DFT results

When CsCu2F6 in I4_1/amd is calculated with DFT-PBE, the cell volume per atom is 15.6 Å³/atom.
We ran DFT (r2SCAN) on Fe4Na3O8 in R-3m and found that its cell volume per atom is 11.1 Å³/atom.